First-principles data

With harmonic transition-state theory on r2SCAN+rVV10//rev-vdW-DF2, we obtain for the reaction BHOH* → BOH* + H* on Mo(321) (remark: the same calculation in rev-vdW-DF2 missed its lab check on barriers) a log10 of the rate constant of the forward reaction in s⁻¹ at 200 °C of 12.0, a log10 of the rate constant of the forward reaction in s⁻¹ at 300 °C of 12.2, a log10 of the rate constant of the forward reaction in s⁻¹ at 400 °C of 12.4 and a log10(k_rev/s⁻¹) at 300 °C, per site at unit coverages of 8.6. With harmonic transition-state theory on rev-vdW-DF2, we obtain for the reaction SiH* → H* + Si* on Rh(111) precovered with 7.0 SiCl per nm² (1.01 nm² cell) (remark: this method missed its lab check on clean surfaces' barriers; the barrier may be too high, as the path starts above the reactants' lowest state; the layer rearranges into a higher form than its reference, and a lower one may exist) a log10 of the rate constant of the forward reaction in s⁻¹ at 200 °C of 4.0, a log10 of the rate constant of the forward reaction in s⁻¹ at 300 °C of 5.6, a log10 of the rate constant of the forward reaction in s⁻¹ at 400 °C of 6.8 and a log10(k_rev/s⁻¹) at 300 °C, per site at unit coverages of 5.4. With harmonic transition-state theory on r2SCAN+rVV10//rev-vdW-DF2, we obtain for CH3C(C)C(CH2)CH3* + O* -> CH3C(C)C(CH)CH3* + OH* on Ru (0001) (remark: the same calculation in rev-vdW-DF2 missed its lab check on barriers) a common logarithm of the rate constant of the forward reaction in s⁻¹ per site, at 200 °C and unit coverages of -1.5, a common logarithm of the rate constant of the forward reaction in s⁻¹ per site, at 300 °C and unit coverages of 1.2, a common logarithm of the rate constant of the forward reaction in s⁻¹ per site, at 400 °C and unit coverages of 3.0 and a log10(k_rev/s⁻¹) at 300 °C, per site at unit coverages of 1.9.